Calculated properties

rev-vdW-DF2 gives NbTe$_3$ (#63) a V/N of 26.4 Å³ per atom.

r²SCAN gives ScHf$_2$B$_6$ (#191) a mass density of 8.69 g/cm^3, an energy above the lowest-energy combination of other phases of -10 meV atom⁻¹, an E$_{coh}$ of 7.02 eV atom⁻¹ and a DOS at E$_F$ of 0.15 per eV per atom.